Computed values

In2AlAs3 [No. 186], Sn on the In site (Sn_{In}) (site 1 of 2), 1 in every 16 substituted; r2SCAN; lattice parameter a: 4.213 Å; c-axis length: 20.84 Å; mean dopant-site bond length (CN = 4): 2.642 Å; volumetric strain based on volume per atom: 0.605 %
MoPd4(10-11) [No. 166], d_slab = 9.5 Å; HSE06 (remark: doubtful: it includes the strain energy of another functional's geometry); surface energy σ: 1.75 J m-2
Ba2GaAsP(100) [No. 59], d_slab = 4.3 Å; PBEsol; average DOS within approximately ±0.2 eV of the Fermi level: 0.884 states/eV per atom
AlB2-type MgB2(10-11) [No. 191], d_slab = 6.3 Å; optB86b-vdW; electron work function: 3.91 eV